Within r²SCAN, an ordered alloy with Se substituting for 1 of 16 Si atoms in elemental silicon (Si) in #227 (neutral Si₁₅Se supercell, space group R3m, uniaxial tension along [111], all other stress components relaxed) (remark: the cell distorts with no load, and only one orientation of that was followed; a metastable form, as the cell has a lower one with no load) is found to have a d(Si–Si) (most elongated Si–Si bond, tensile strain ε = 0%) of 2.370 Å, a d(Si–Si) (most elongated Si–Si bond, tensile strain ε = 1%) of 2.385 Å, a d(Si–Si) (most elongated Si–Si bond, tensile strain ε = 2.5%) of 2.409 Å, a d(Si–Si) (most elongated Si–Si bond, tensile strain ε = 5%) of 2.453 Å, a d(Si–Si) (most elongated Si–Si bond, tensile strain ε = 7.5%) of 2.501 Å and a d(Si–Si) (most elongated Si–Si bond, tensile strain ε = 10%) of 2.562 Å.